formula & system & functional & result \\
\hline
gas-phase ligand-exchange reaction Mo(CH$_{2}$CHCH$_{2}$)$_{4}$ + Si$_{2}$H$_{6}$ → MoH(CH$_{2}$CHCH$_{2}$)$_{3}$ + CH$_{2}$CHCH$_{2}$SiH$_{2}$SiH$_{3}$ & - & ωB97X-D3(BJ) & r(Mo–H) for the bond formed in the first product 1.68 Å; BO_Mayer(Mo–H) of the new bond in product 1 0.90; partial atomic charge (Hirshfeld) on Mo in product 1 0.49 e; newly formed Si–C bond distance in product 2 1.89 Å; Mayer bond order between the newly bonded Si and C atoms in the second product 1.04; Hirshfeld (stockholder) charge on the reaction-centre Si of the second product 0.23 e \\
transition state of the gas-phase insertion MoH2(EtCp)2 + SiF2 → MoH(SiHF2)(EtCp)2 & on the singlet surface & ωB97X-D3(BJ) & breaking molybdenum–hydrogen bond distance 2.54 Å; MBO of the breaking Mo–H bond 0.17; d(Mo–Si) of the forming bond 2.32 Å; MBO(Mo···Si) for the bond being formed 1.02; d(Si–H) of the forming bond 1.52 Å; MBO(Si···H) for the bond being formed 0.78 \\
gas-phase insertion MoHCp(CO)3 + SiH2 → Mo(SiH3)Cp(CO)3 & - & ωB97X-D3(BJ) & separation in the product of the molybdenum and hydrogen atoms whose bond was cleaved 3.36 Å; residual Mo···H Mayer bond order in the product after cleavage of that bond 0.02; newly formed Mo–Si bond distance in the product 2.54 Å; Mayer's bond order for the new molybdenum-silicon bond in the reaction product 0.81; newly formed Si–H bond distance in the product 1.49 Å; Mayer's bond order for the new silicon-hydrogen bond in the reaction product 0.93 \\
reactant complex of the gas-phase abstraction MoHCp(CO)3 + CH3 → MoCp(CO)3 + CH4 & calculated as a doublet & ωB97X-D3(BJ) & length of the Mo–H bond that is cleaved in the reaction 1.70 Å; Mayer bond order of the Mo–H bond broken in the reaction 0.72; r_C–H (bond formed during the reaction) 3.64 Å; Mayer bond index of the C-H bond that the reaction creates 0.00 \\